Computed values

crystal & system & method & remark & electron affinity from the bulk CBM, averaged over both surfaces [eV] \\
\hline
polar o-phase (Pca21) Hf$_{0.5}$Zr$_{0.5}$O$_2$ (110) film with 8 layers of metal ions and vacuum on both sides & polar axis: c, ordering: alternate Hf/Zr planes, surface substitution: O → 2 F, count on each face: 1 per 37 Å² cell & HSE06 on r2SCAN+rVV10 geometries & not checked against measurements; the k-mesh can miss a band edge & 3.40 \\
a free-standing (011) film of 4 cation layers cut from monoclinic (P21/c) HfO2 & bare & one-shot HSE06 on r2SCAN+rVV10 orbitals and geometries & not checked against measurements; the k-mesh can miss a band edge & 1.37 \\
a free-standing (100) film of 6 cation layers cut from polar orthorhombic (Pca21) ZrO2 & polar axis c, 1×2 cell, bare & r2SCAN+rVV10 & not checked against measurements; the k-mesh can miss a band edge & 3.40 \\